Computed values

Task: estimate the DFT-PBEsol result for AlBN₂ (space group R3m) (+1% biaxial strain in the (0001) plane) (remark: without LO-TO splitting).
Answer: highest zone-center phonon 1019 cm-1